First-principles data

crystal; symmetry; system; method; surface energy [J/m2]
γ-CsPbI3; Pnma; (010) surface, 4.9 Å film; PET-OMAD-S (machine-learned potential); 0.1